Computed values

Q: What does r2SCAN give for Sc₄Pt₂Cu [No. 166]?
A: The computed fundamental gap including spin–orbit effects is 0.00 eV.

Q: What does HSE06 give for SrTe₃ [No. 123]?
A: The computed fundamental gap including spin–orbit effects is 0.00 eV.

Q: What does r2SCAN give for La₄SnGeO [No. 63]?
A: The computed fundamental gap including spin–orbit effects is 0.00 eV.

Q: What does r2SCAN give for In3Sn2 [R-3m]?
A: The computed fundamental gap including spin–orbit effects is 0.00 eV.

Task: estimate the r2SCAN result for Sr₂MnPt₄Si₃ [No. 115].
Answer: computed fundamental gap including spin–orbit effects 0.00 eV

Q: What does r2SCAN give for CaIr4Zn8 [I4/mmm]?
A: The computed fundamental gap including spin–orbit effects is 0.00 eV.

Q: What does HSE06 give for La₂SnSe [No. 141]?
A: The computed fundamental gap including spin–orbit effects is 0.00 eV.

Task: estimate the HSE06 result for MgAuBi [No. 216].
Answer: computed fundamental gap including spin–orbit effects 0.00 eV

Task: estimate the HSE06 result for rutile-type osmium(IV) oxide.
Answer: computed fundamental gap including spin–orbit effects 0.00 eV

Q: What does r2SCAN give for ZnAlSn [No. 129]?
A: The computed fundamental gap including spin–orbit effects is 0.00 eV.

Q: What does r2SCAN give for LaRhTe [No. 156]?
A: The computed fundamental gap including spin–orbit effects is 0.00 eV.

Task: estimate the r2SCAN result for LaPd₂Sn₂ [No. 11].
Answer: computed fundamental gap including spin–orbit effects 0.00 eV

Q: What does HSE06 give for Hg₅Te₄Se [No. 160]?
A: The computed fundamental gap including spin–orbit effects is 0.00 eV.

Task: estimate the r2SCAN result for Tb₄HfAl₁₅ [No. 166] (remark: 4f levels left out).
Answer: computed fundamental gap including spin–orbit effects 0.00 eV

Q: What does r2SCAN give for CuPtSe₄ [No. 10]?
A: The computed fundamental gap including spin–orbit effects is 0.00 eV.

Q: What does HSE06 give for PdSnTe₄ [No. 10]?
A: The computed fundamental gap including spin–orbit effects is 0.00 eV.

Q: What does HSE06 give for FrIrO₃ [No. 194]?
A: The computed fundamental gap including spin–orbit effects is 0.00 eV.

Task: estimate the HSE06 result for Y₄Bi₂SbAs [No. 10].
Answer: computed fundamental gap including spin–orbit effects 0.00 eV

Q: What does r2SCAN give for LaPtGaN [P4/nmm]?
A: The computed fundamental gap including spin–orbit effects is 0.00 eV.

Task: estimate the r2SCAN result for InGaSn [No. 69].
Answer: computed fundamental gap including spin–orbit effects 0.00 eV

Task: estimate the r2SCAN+U result for Yb2CoIrO6 [C2/m].
Answer: computed fundamental gap including spin–orbit effects 0.00 eV

Q: What does HSE06 give for WCo₂RuP₄ [No. 187]?
A: The computed fundamental gap including spin–orbit effects is 0.00 eV.

Task: estimate the r2SCAN result for YNi₂Sn₂ [No. 129].
Answer: computed fundamental gap including spin–orbit effects 0.00 eV

Q: What does r2SCAN give for Y₁₂Ni₆Pt [No. 204]?
A: The computed fundamental gap including spin–orbit effects is 0.00 eV.

Task: estimate the r2SCAN result for HfRhSn [No. 189].
Answer: computed fundamental gap including spin–orbit effects 0.00 eV

Task: estimate the r2SCAN result for Hf₂Rh₃Sn [No. 164].
Answer: computed fundamental gap including spin–orbit effects 0.00 eV

Task: estimate the r2SCAN result for HfTiCSb [P-6m2].
Answer: computed fundamental gap including spin–orbit effects 0.00 eV

Q: What does r2SCAN+U give for TaVMoO₆ [No. 163]?
A: The computed fundamental gap including spin–orbit effects is 0.00 eV.

Task: estimate the r2SCAN result for Ni₅Pt₇ [No. 5].
Answer: computed fundamental gap including spin–orbit effects 0.00 eV

Task: estimate the r2SCAN result for CaAuGa₂Al [No. 44].
Answer: computed fundamental gap including spin–orbit effects 0.00 eV

Task: estimate the r2SCAN result for Mg₇InSn₂ [No. 139].
Answer: computed fundamental gap including spin–orbit effects 0.00 eV

Task: estimate the HSE06 result for Cu6TaNbSe8 [F-43m].
Answer: computed fundamental gap including spin–orbit effects 2.26 eV